Computed values

r²SCAN predicts that an O atom (bonded to 2 In and 1 Ga; 3.42 Å from the defect) at an O vacancy (charge 0; the missing O was bonded to 1 In and 2 Ga; nearest metals Ga at 1.5 Å, Ga at 1.7 Å, In at 2.4 Å, In at 3.2 Å and Ga at 3.6 Å) in amorphous InGaZnO4 quenched at 3 K/ps (remark: not checked against measurements; a learned potential made the glass; with the core hole its sign may differ) has an O 1s XPS binding energy shift (initial-state approximation) referenced to the mean of all O sites in the defect-free film of -0.30 eV and an initial-state ΔBE(O 1s) vs. the same atom without the defect of 0.11 eV.